DFT results

Compound & Case & Method & Remark & Result \\
\hline
antipolar Pbca Hf$_{0.5}$Zr$_{0.5}$O$_{2}$ (010) slab in vacuum (6 cation layers) & indexed with a = 10.0 Å, b = 5.2 Å, c = 5.1 Å, alternating Hf/Zr planes, +3% in-plane biaxial strain, unpassivated & r2SCAN+rVV10 & not checked against measurements; it may have no barrier to the lower form; only metastable; the k-mesh can miss a band edge & χ (face with higher E$_{vac}$) 4.05 eV; calculated bandgap (counting any surface states) 4.15 eV \\
a free-standing (-101) film of 8 cation layers cut from monoclinic (P21/c) HfO2 & with 5 H2O taken up on each face per 35 Å² cell & one-shot HSE06 on r2SCAN+rVV10 orbitals and geometries & not checked against measurements; some molecules are loosely bound and turn easily; sensitive to the arrangement of H; the k-mesh can miss a band edge & electron affinity (EA) based on the bulk conduction band edge, averaged over the top and bottom surfaces 0.94 eV \\
freestanding ZrO$_{2}$ membrane with ($\bar{1}$01) faces and 8 cation layers, derived from the monoclinic P21/c polymorph & 35 Å² surface cell, 3 NH$_{3}$ added to each of the top and bottom faces & r2SCAN+rVV10 & not checked against measurements; sensitive to the arrangement of H; the k-mesh can miss a band edge & electron affinity (EA) based on the bulk conduction band edge, averaged over the top and bottom surfaces 0.21 eV \\